Q: What does GLLB-SC give for Mo2SSe3 (P3m1)?
A: The computed largest energy gap near the Fermi level is 1.140 eV and the computed energy gap between occupied and unoccupied states is 1.140 eV.

Task: estimate the HSE06@PBE result for the V_Zr× defect (site 1 of 2) in Zr3HfO8 (P-42m) (24-atom cell).
Answer: computed largest energy gap near the Fermi level 3.230 eV, computed energy gap between occupied and unoccupied states 1.620 eV, M_tot per cell 4 μB and largest atomic spin magnetic moment 0.410 μB

Task: estimate the HSEsol result for InScY2N4 (Cm).
Answer: computed largest energy gap near the Fermi level 1.926 eV and computed energy gap between occupied and unoccupied states 1.926 eV

Task: estimate the HSE06@PBE result for GeSi2N4 (Pm).
Answer: computed largest energy gap near the Fermi level 5.192 eV and computed energy gap between occupied and unoccupied states 5.192 eV

Task: estimate the r2SCAN+rVV10 result for the In_Sn defect in Sn2TiSe6 (P-3m1) (12.5% In) (remark: doubtful: the moment doesn't fit the electron count, so bands are partly filled on this k-mesh).
Answer: computed largest energy gap near the Fermi level 0.276 eV and computed energy gap between occupied and unoccupied states 0.000 eV

Task: estimate the DFT-LDA result for the Te_S defect in Li2NaPS4 (I-4) (1 in 16).
Answer: computed largest energy gap near the Fermi level 1.712 eV and computed energy gap between occupied and unoccupied states 1.712 eV

Task: estimate the DFT-LDA result for the P_C defect (next to 1 Hf and 3 Si) in HfSiC2 (P3m1) (5.56% P).
Answer: computed largest energy gap near the Fermi level 1.079 eV and computed energy gap between occupied and unoccupied states 0.000 eV

Task: estimate the HSE06 hybrid DFT result for N substituting for Se in InGaSeTe (R3m) (under +1% of biaxial strain in the (0001) plane (on the ordered crystal's own axes), 1 in 7).
Answer: computed largest energy gap near the Fermi level 0.554 eV, computed energy gap between occupied and unoccupied states 0.000 eV, M_tot per cell 1 μB and largest atomic spin magnetic moment 0.121 μB

Task: estimate the PBEsol+D3(BJ) result for P substituting for S in Mg2Zn2SSe3 (P3m1) (1 in 4) (remark: doubtful: the moment doesn't fit the electron count, so bands are partly filled on this k-mesh).
Answer: computed largest energy gap near the Fermi level 1.524 eV and computed energy gap between occupied and unoccupied states 0.000 eV

Q: What does PBE0 give for Al3In2As5 (C2)?
A: The computed largest energy gap near the Fermi level is 2.435 eV and the computed energy gap between occupied and unoccupied states is 2.435 eV.

Q: What does DFT-LDA give for the V_Te× defect in Zn3SSeTe (P3m1) (24-atom cell)?
A: The computed largest energy gap near the Fermi level is 0.687 eV and the computed energy gap between occupied and unoccupied states is 0.687 eV.

Q: What does DFT (PBE) give for the V_S× defect (site 1 of 2) in Si2TeS3 (C2) (36-atom cell)?
A: The computed largest energy gap near the Fermi level is 1.940 eV and the computed energy gap between occupied and unoccupied states is 1.940 eV.

Q: What does DFT (PBE) give for the V_N× defect (next to 1 Ga and 3 In) in Al2GaIn3N6 (P3m1) (36-atom cell)?
A: The computed largest energy gap near the Fermi level is 0.413 eV and the computed energy gap between occupied and unoccupied states is 0.000 eV.

Task: estimate the DFT (PBE) result for the N_O defect (site 1 of 4) in ZnMg5O6 (P2/m) (1 in 12).
Answer: computed largest energy gap near the Fermi level 2.350 eV and computed energy gap between occupied and unoccupied states 0.000 eV

Task: estimate the DFT (PBE) result for TiFe2BaO6 (R3).
Answer: computed largest energy gap near the Fermi level 0.758 eV and computed energy gap between occupied and unoccupied states 0.758 eV

Task: estimate the DFT (PBE) result for the V_Sc× defect (site 1 of 2) in AlBiSc2O6 (R3) (40-atom cell).
Answer: computed largest energy gap near the Fermi level 1.785 eV and computed energy gap between occupied and unoccupied states 0.000 eV